compound; system; theory; remark; smallest-magnitude principal value of the ⁶⁹Ga hyperfine tensor [MHz]; ⁶⁹Ga A-tensor eigenvalue of intermediate magnitude [MHz]; principal value of A(⁶⁹Ga) with the greatest magnitude [MHz]
alpha-GaN; Fe_Ga–Ge_Ga center, charge 0, spin 2, about C1 symmetry, nucleus: Ga with 4 N at 1.91 to 1.96 Å, 3.19 Å from the atom with the most spin; HSE; the isotropic part lacks core polarization; 6.92; 7.92; 9.61